Calculated properties

formula & space group & system & method & result \\
\hline
intermetallic IrPt4Ag3 & No. 156 & +1.5% biaxial strain in (0001), no Poisson relaxation & PBEsol & D(E) averaged from about 0.2 eV below to about 0.2 eV above EF 1.300 states/eV per atom; spin polarisation in the vicinity of the Fermi level 0.97 %; E(ε) − E(0) 10.52 meV per atom; mean biaxial stress (tension positive) 6.906 GPa \\
intermetallic Mg4Pt2GaPb & No. 187 & using the Mg4Pt2GaGe cell parameters & HSE06 & D(E) averaged from about 0.2 eV below to about 0.2 eV above EF 0.138 states/eV per atom \\
magnesium scandium sulfide MgSc3S & No. 65 & - & PBEsol & D(E) averaged from about 0.2 eV below to about 0.2 eV above EF 0.705 states/eV per atom \\
tungsten tin sulfide WSnS4 & No. 8 & - & HSE06+D3(BJ) & D(E) averaged from about 0.2 eV below to about 0.2 eV above EF 0.169 states/eV per atom \\
intermetallic Ti2Tl3 & No. 43 & under +1.2% shear between [001] and [010] & PBEsol & D(E) averaged from about 0.2 eV below to about 0.2 eV above EF 0.716 states/eV per atom; E(ε) − E(0) 0.343 meV per atom; shear stress σs 0.435 GPa \\
Co3PdNi2 & P2/m & - & LDA & D(E) averaged from about 0.2 eV below to about 0.2 eV above EF 1.231 states/eV per atom; spin polarisation in the vicinity of the Fermi level -75.05 %; largest local spin magnetic moment μ_spin 1.697 Bohr magnetons \\
intermetallic Fe4Ir2GaSn & No. 115 & - & optB86b-vdW & D(E) averaged from about 0.2 eV below to about 0.2 eV above EF 0.606 states/eV per atom; spin polarisation in the vicinity of the Fermi level -34.00 %; largest local spin magnetic moment μ_spin 2.846 Bohr magnetons \\
intermetallic ScAuIn & No. 189 & - & optPBE-vdW & D(E) averaged from about 0.2 eV below to about 0.2 eV above EF 0.365 states/eV per atom \\
scandium zirconium titanium oxide Sc6ZrTiO2 & No. 8 & - & PBEsol & D(E) averaged from about 0.2 eV below to about 0.2 eV above EF 1.159 states/eV per atom; Hill shear modulus 50.29 GPa; Young's modulus E in the Hill approximation 127.6 GPa; Poisson's ratio (Hill) 0.269; vL (polycrystal) 6.239 km s⁻¹; S-wave velocity of the polycrystalline material 3.510 km s⁻¹ \\
intermetallic ZnAl5 & No. 65 & using the ZnGa5 cell parameters & r²SCAN & D(E) averaged from about 0.2 eV below to about 0.2 eV above EF 0.376 states/eV per atom \\
W6PtRh & P4/mmm & at 4.5 GPa & LDA (VWN) & D(E) averaged from about 0.2 eV below to about 0.2 eV above EF 0.890 states/eV per atom \\
intermetallic MnCo2PtNi4 & No. 123 & - & PBEsol & D(E) averaged from about 0.2 eV below to about 0.2 eV above EF 1.387 states/eV per atom; spin polarisation in the vicinity of the Fermi level -34.27 %; Hill shear modulus 103.4 GPa; Young's modulus E in the Hill approximation 266.8 GPa; single-crystal elastic constant C11 286.2 GPa; single-crystal elastic constant C12 187.9 GPa \\
Ba2Ag2SnSe4S & Cm & - & r²SCAN & D(E) averaged from about 0.2 eV below to about 0.2 eV above EF 0.124 states/eV per atom \\
intermetallic YRu & No. 221 & under uniaxial strain of -0.75% in the [111] direction & M11-L & D(E) averaged from about 0.2 eV below to about 0.2 eV above EF 0.583 states/eV per atom; average vF 7.818 10⁵ m/s \\
Y6Ga2CN & No. 123 & - & OFR2 & D(E) averaged from about 0.2 eV below to about 0.2 eV above EF 0.310 states/eV per atom \\
niobium selenide Nb2Se & No. 129 & - & r²SCAN+rVV10 & D(E) averaged from about 0.2 eV below to about 0.2 eV above EF 0.594 states/eV per atom \\